Simulation summary

PBEsol gives InTlSe2 (R3m) a mass density of 7.665 g/cm3, an avg. NN distance r$_{NN}$ of 2.902 angstrom, a lattice parameter along the a axis of 3.939 angstrom, a unit-cell edge length c of 23.08 angstrom and an average distance from the Tl site to its 6 nearest neighbors of 3.139 angstrom. When InTlSe2 (tetragonal, I4/mcm) is measured, the density is 7.18 g/cm³ (single crystal, 293 K).
PBEsol predicts that SrGeP (P4/nmm) has a mass density of 4.193 g/cm3, an avg. NN distance r$_{NN}$ of 2.500 angstrom, a lattice parameter along the a axis of 4.249 angstrom, a unit-cell edge length c of 8.391 angstrom and a mean first-shell distance ⟨R⟩ for the Ge site of 2.248 angstrom.
r2SCAN gives TaNbVSi$_{6}$ (P2, monoclinic) a mass density of 6.555 g/cm3, an avg. NN distance r$_{NN}$ of 2.518 angstrom, a lattice parameter along the a axis of 4.686 angstrom, a b-axis lattice constant of 6.489 angstrom, a unit-cell edge length c of 4.730 angstrom and a cell angle beta (conventional cell) of 119.7 deg.
HSE06 predicts that CsKNaAu3Bi2 (R3m) has a mass density of 7.762 g/cm3, an avg. NN distance r$_{NN}$ of 3.082 angstrom, a lattice parameter along the a axis of 6.245 angstrom, a unit-cell edge length c of 22.88 angstrom, a mean interatomic distance between sodium and its 14 nearest neighbouring atoms of 3.708 angstrom and a mean interatomic distance between potassium and its 14 nearest neighbouring atoms of 3.724 angstrom.
r2SCAN predicts that In3Ga5As8 (R3m) has a mass density of 5.391 g/cm3, an avg. NN distance r$_{NN}$ of 2.485 angstrom, a lattice parameter along the a axis of 4.124 angstrom, a unit-cell edge length c of 81.11 angstrom and an average distance from the As site to its 4 nearest neighbors of 2.530 angstrom.
PBEsol predicts that ordered GeS$_{0.5}$Se$_{0.5}$Te (Imm2, orthorhombic) has a mass density of 5.998 g/cm3, an avg. NN distance r$_{NN}$ of 2.647 angstrom, a lattice parameter along the a axis of 3.325 angstrom, a b-axis lattice constant of 12.93 angstrom, a unit-cell edge length c of 6.589 angstrom and an average distance from the Ge site to its 7 nearest neighbors of 2.779 angstrom.
r2SCAN gives ScIrGa$_{5}$ (P4/mmm, tetragonal) a mass density of 8.185 g/cm3, an avg. NN distance r$_{NN}$ of 2.621 angstrom, a lattice parameter along the a axis of 4.234 angstrom, a unit-cell edge length c of 6.631 angstrom and an average distance from the Ir site to its 8 nearest neighbors of 2.518 angstrom.
r2SCAN predicts that hcp Cd (P63/mmc) (-0.75% uniaxial strain along [11-20]) has a mass density of 8.502 g/cm3, an avg. NN distance r$_{NN}$ of 2.954 angstrom and a minimum first-shell distance around Cd of 2.954 angstrom. In the lab, unstrained Cd (hcp, P63/mmc) shows a density of 8650 kg/m³ (293 K).
PBEsol gives CoCu$_{4}$In (F$\bar{4}$3m, cubic) (remark: not the ground state) a mass density of 9.256 g/cm3, an avg. NN distance r$_{NN}$ of 2.515 angstrom, a lattice parameter along the a axis of 6.747 angstrom and an average distance from the Co site to its 16 nearest neighbors of 2.827 angstrom.
r2SCAN predicts that ZnAu$_{3}$ (Pm$\bar{3}$m, cubic) has a mass density of 16.35 g/cm3, an avg. NN distance r$_{NN}$ of 2.867 angstrom, a lattice parameter along the a axis of 4.055 angstrom and an average distance from the Au site to its 12 nearest neighbors of 2.867 angstrom.
r2SCAN gives In5As3S2O (Pmm2) a mass density of 4.730 g/cm3, an avg. NN distance r$_{NN}$ of 2.398 angstrom, a lattice parameter along the a axis of 4.208 angstrom, a b-axis lattice constant of 12.16 angstrom, a unit-cell edge length c of 6.029 angstrom and a mean interatomic distance between sulfur and its 2 nearest neighbouring atoms of 2.526 angstrom.
r2SCAN+D3(BJ) gives Ta$_{2}$TiSnS$_{8}$ (P$\bar{1}$, triclinic) a mass density of 5.214 g/cm3, an avg. NN distance r$_{NN}$ of 2.464 angstrom, a lattice parameter along the a axis of 6.758 angstrom, a b-axis lattice constant of 6.777 angstrom, a unit-cell edge length c of 7.033 angstrom and a mean interatomic distance between tantalum and its 6 nearest neighbouring atoms of 2.465 angstrom.
r2SCAN predicts that Si$_{2}$SO$_{3}$ (C2, monoclinic) has a mass density of 2.271 g/cm3, an avg. NN distance r$_{NN}$ of 1.698 angstrom, a lattice parameter along the a axis of 8.854 angstrom, a b-axis lattice constant of 4.845 angstrom, a unit-cell edge length c of 5.356 angstrom and a cell angle beta (conventional cell) of 119.9 deg.
r2SCAN predicts that Zr$_{4}$GeC$_{2}$As (P$\bar{6}$m2, hexagonal) has a mass density of 6.731 g/cm3, an avg. NN distance r$_{NN}$ of 2.459 angstrom, a lattice parameter along the a axis of 3.420 angstrom, a unit-cell edge length c of 13.07 angstrom and an average distance from the Ge site to its 12 nearest neighbors of 3.155 angstrom.
r2SCAN gives MgCd2HgSe4 (Amm2) a mass density of 5.604 g/cm3, an avg. NN distance r$_{NN}$ of 2.622 angstrom, a lattice parameter along the a axis of 4.322 angstrom, a b-axis lattice constant of 8.612 angstrom, a unit-cell edge length c of 12.19 angstrom and an average distance from the Se site to its 4 nearest neighbors of 2.642 angstrom.
r2SCAN gives ordered MgTe$_{0.5}$S$_{0.25}$Se$_{0.25}$ (Pmm2, orthorhombic) a mass density of 3.341 g/cm3, an avg. NN distance r$_{NN}$ of 2.589 angstrom, a lattice parameter along the a axis of 4.346 angstrom, a b-axis lattice constant of 8.703 angstrom, a unit-cell edge length c of 6.089 angstrom and a mean interatomic distance between sulfur and its 4 nearest neighbouring atoms of 2.508 angstrom.
r2SCAN gives Hg$_{3}$PtSn$_{8}$ (Pm$\bar{3}$m, cubic) a mass density of 8.788 g/cm3, an avg. NN distance r$_{NN}$ of 2.887 angstrom, a lattice parameter along the a axis of 6.910 angstrom and an average distance from the Hg site to its 8 nearest neighbors of 3.049 angstrom.
r2SCAN+rVV10 gives ZrHfGeS6 (P3m1) a mass density of 4.573 g/cm3, an avg. NN distance r$_{NN}$ of 2.511 angstrom, a lattice parameter along the a axis of 3.575 angstrom, a unit-cell edge length c of 17.54 angstrom and an average distance from the Hf site to its 6 nearest neighbors of 2.530 angstrom.
r2SCAN predicts that Lu$_{5}$ScBi$_{3}$Te$_{3}$ (Cm, monoclinic) has a mass density of 9.451 g/cm3, an avg. NN distance r$_{NN}$ of 3.021 angstrom, a lattice parameter along the a axis of 7.475 angstrom, a b-axis lattice constant of 12.94 angstrom, a unit-cell edge length c of 7.438 angstrom and a cell angle beta (conventional cell) of 109.6 deg.
HSE06 gives KNaTiWN4 (I-4) a mass density of 4.500 g/cm3, an avg. NN distance r$_{NN}$ of 2.072 angstrom, a lattice parameter along the a axis of 5.562 angstrom, a unit-cell edge length c of 8.347 angstrom, a mean interatomic distance between potassium and its 4 nearest neighbouring atoms of 2.744 angstrom and a mean interatomic distance between sodium and its 4 nearest neighbouring atoms of 2.670 angstrom.
r2SCAN predicts that SrPdAg (P$\bar{6}$m2, hexagonal) has a mass density of 6.718 g/cm3, an avg. NN distance r$_{NN}$ of 2.890 angstrom, a lattice parameter along the a axis of 4.611 angstrom, a unit-cell edge length c of 4.053 angstrom and an average distance from the Pd site to its 3 nearest neighbors of 2.662 angstrom.
PBEsol predicts that InGeSb (Cm, monoclinic) has a mass density of 7.216 g/cm3, an avg. NN distance r$_{NN}$ of 2.986 angstrom, a lattice parameter along the a axis of 5.073 angstrom, a b-axis lattice constant of 5.055 angstrom, a unit-cell edge length c of 6.054 angstrom and a cell angle beta (conventional cell) of 113.6 deg.
r2SCAN predicts that ScTa3 (P63/mmc) has a mass density of 12.41 g/cm3, an avg. NN distance r$_{NN}$ of 2.861 angstrom, a lattice parameter along the a axis of 6.055 angstrom, a unit-cell edge length c of 4.953 angstrom and an average distance from the Ta site to its 12 nearest neighbors of 3.018 angstrom.
PBEsol predicts that RbErTe$_{2}$ (R$\bar{3}$m, rhombohedral) has a mass density of 5.877 g/cm3, an avg. NN distance r$_{NN}$ of 3.200 angstrom, a lattice parameter along the a axis of 4.425 angstrom and an average distance from the Rb site to its 6 nearest neighbors of 3.597 angstrom.